[r2SCAN] Ga3AlAs2P2 [Cm], (010) surface, 7.9 Å film: surface energy = 0.83 J/m2
[r2SCAN] CoNi2Si6 [Immm]: density of states within about 0.2 eV of the Fermi level = 0.131 states/eV per atom
[PET-OMat-S (machine-learned potential)] tetragonal SrCaTi2O6 [I-42m, No. 121], bismuth at the calcium position, substituted fraction x = 1/4: substitution energy = 4.77 eV
[PBEsol] Sc4SSe3Te2, bromine at the tellurium position in a sheet, substituted fraction x = 1/4: computed widest gap near the Fermi level = 0.271 eV, computed gap between filled and empty levels = 0.000 eV